In6AlPAs6 [Imm2, no. 44], Si_As center (site 3 of 3), 1 in 12 by r2SCAN+D4 (remark: doubtful) → net magnetic moment of the simulation cell (spin only) 0.408 μ_B, maximum atom-resolved spin moment 0.065 μ_B
MgHfTi2O7 [C2, no. 5], Cl_O center (site 1 of 4), 1 in 21 by GGA-PBEsol → net magnetic moment of the simulation cell (spin only) 1 μ_B, maximum atom-resolved spin moment 0.362 μ_B
Mg2C [Fm-3m], Se substituting for C, 1 in 16 by AM05 (remark: doubtful: the moment doesn't fit the electron count, so bands are partly filled on this k-mesh) → net magnetic moment of the simulation cell (spin only) 0.815 μ_B, maximum atom-resolved spin moment 0.023 μ_B
Sb2Se2Te [R-3m, no. 166], substitutional vanadium impurity at the Sb site, 1 in 14 by r²SCAN → net magnetic moment of the simulation cell (spin only) 2 μ_B, maximum atom-resolved spin moment 2.269 μ_B
kesterite CZGS, Sc_Cu center (site 1 of 2), 1 in 8 by r2SCAN+rVV10 (remark: doubtful: the moment doesn't fit the electron count, so bands are partly filled on this k-mesh) → net magnetic moment of the simulation cell (spin only) 0.518 μ_B, maximum atom-resolved spin moment 0.198 μ_B
scheelite lanthanum orthoniobate, Re_Nb center, 1 in 8 by r2SCAN+rVV10 → net magnetic moment of the simulation cell (spin only) 2 μ_B, maximum atom-resolved spin moment 0.930 μ_B
ZnAl6SnN8 [P-42m, no. 111], Pb_Al center (site 3 of 3), 1 in 12 by r2SCAN+rVV10 (remark: doubtful: the moment doesn't fit the electron count, so bands are partly filled on this k-mesh) → net magnetic moment of the simulation cell (spin only) 0.778 μ_B, maximum atom-resolved spin moment 0.130 μ_B
Rb2OsO2F4 [C2/m, no. 12], neutral V_Rb center, 36-atom cell by GGA-PBEsol (remark: doubtful) → net magnetic moment of the simulation cell (spin only) 0.147 μ_B, maximum atom-resolved spin moment 0.135 μ_B
Sr3TiCr2O9 [P3m1, no. 156], neutral V_O center (next to 2 Cr), 45-atom cell by HISS → net magnetic moment of the simulation cell (spin only) 0.000 μ_B, maximum atom-resolved spin moment 2.453 μ_B
chalcopyrite CdSnP2 [I-42d], Ta substituting for Sn, 1 in 8 by r²SCAN → net magnetic moment of the simulation cell (spin only) 1 μ_B, maximum atom-resolved spin moment 0.514 μ_B
RbScF2Cl2 [P4/mmm, no. 123], neutral V_Rb center, 24-atom cell by r²SCAN → net magnetic moment of the simulation cell (spin only) 1 μ_B, maximum atom-resolved spin moment 0.110 μ_B
Fr2NaRhF6 [Fm-3m, no. 225], S_F center, 1 in 18 by r²SCAN (remark: doubtful) → net magnetic moment of the simulation cell (spin only) 0.333 μ_B, maximum atom-resolved spin moment 0.169 μ_B
Sn2Si3C2Ge3 [C2, no. 5], Fe_Sn center, 1 in 6 by BLYP → net magnetic moment of the simulation cell (spin only) 2.001 μ_B, maximum atom-resolved spin moment 2.146 μ_B
Rb2VF4 [I4/mmm], Ba substituting for Rb, 1 in 8 by TM (remark: doubtful) → net magnetic moment of the simulation cell (spin only) 0.003 μ_B, maximum atom-resolved spin moment 2.634 μ_B
CuInGeO4 [Cc], Cr substituting for Ge, 1 in 4 by GGA-PBEsol → net magnetic moment of the simulation cell (spin only) 2 μ_B
wurtzite GaN [P63mc], Rh substituting for Ga, 1 in 18 by LDA → net magnetic moment of the simulation cell (spin only) 2 μ_B, maximum atom-resolved spin moment 1.107 μ_B